Compound; Case; Theory; Remark; Result
COOH adsorbed on Ru(10-15) already carrying 8.9 O adatoms per square nanometre; supercell area of 1.35 nm²; optB88-vdW//rev-vdW-DF2; "the same calculation in rev-vdW-DF2 missed its lab check on clean surfaces; the search may have missed a lower arrangement of the layer"; "formation energy E_f with respect to gaseous H2O, CH4 and H2 1.40 eV; change in E_ads with respect to the pristine surface (positive = less strongly bound) 0.70 eV"
near-interfacial O_i defect in an a-HfO2/a-In2O3 stack; 3.1 Å into the amorphous HfO2 from interface 1, bonded to 3 Hf at charge 0, bonded to 3 Hf at charge -2, Fermi level at the VBM of amorphous In2O3, against O2 molecules; HISS; "one site in one model; not converged with the cell's size; its depth differs with its charge; not checked against measurements"; ΔHf (q = -1) 2.29 eV
Cu(hfac) adsorbed on Al/Cu-terminated η2-CuAl(001) (axes b < c < a); hfac: hexafluoroacetylacetonate; optB88-vdW//rev-vdW-DF2; the same calculation in rev-vdW-DF2 missed its lab check; E_form (ref. Cu(s), H2O(g), CH4(g), HF(g), H2(g)) 6.56 eV
Ir(C2H4)2Cp adsorbed on Ir(111) precovered with 3.7 NH per nm²; 1.61 nm² cell; optB88-vdW//rev-vdW-DF2; "the same calculation in rev-vdW-DF2 missed its lab check on clean surfaces; the layer has a lower arrangement that the search missed; the search may have missed a lower arrangement of the layer"; formation energy (against Ir(C2H4)2Cp(g)) -1.10 eV
SiH3 adsorbed on Si-terminated NiSi2(111) precovered with 5.2 CH3 per nm²; 1.15 nm² cell; optB88-vdW//rev-vdW-DF2; the same calculation in rev-vdW-DF2 missed its lab check on clean surfaces; "ΔEf [SiH4(g)/H2(g) reference] -0.46 eV; change in E_ads with respect to the pristine surface (positive = less strongly bound) 0.20 eV"
atomic H adsorbed on Rh(111) precovered with 2.5 (MeCp) per nm²; 1.57 nm² cell; optB88-vdW//rev-vdW-DF2; the same calculation in rev-vdW-DF2 missed its lab check on clean surfaces; ΔE_form, H2(g) reference -0.35 eV
near-interface Al vacancy in Al2O3/Al0.25Ga0.75N(0001); 0.8 Å into the Al0.25Ga0.75N from interface 1, the Ga face, (0001), of Al0.25Ga0.75N against Al2O3, at a site bonded to 3 N + 1 O, Fermi level at the VBM of Al0.25Ga0.75N, against fcc Al; HISS; "one site in one model; a broken-symmetry spin state; a hybrid's energy for a metal is a doubtful reference; not checked against measurements"; ΔHf (q = 0) 9.55 eV
near-interface Si vacancy, HfO2/SiO2 on (110) Si; 6.5 Å into the Si from interface 4, the lower (110) face of Si against SiO2, at a site bonded to 4 Si, Fermi level at the VBM of Si, against Si; HSE06 hybrid DFT; "one site in one model; not checked against measurements"; ΔHf (q = 0) 4.06 eV